| Formula | Symmetry | System | Theory | Remark | Isotropic ¹³C hyperfine coupling constant [MHz] | Axial component b of the carbon-13 hyperfine tensor (A∥ = a + 2b) [MHz] |
|---|---|---|---|---|---|---|
| 3C-SiC | F-43m | vanadium (V, which isn't a vacancy) on Si's site, 3C polytype, charge 0, spin 1/2, about D2d symmetry, nucleus: C with 4 Si at 1.88 to 1.89 Å, 4.75 Å from the atom with the most spin, mean of 4 alike | r²SCAN on HSE06 geometries | in a test radical the isotropic part was over 25% off the all-electron value | -1.14 | -0.13 |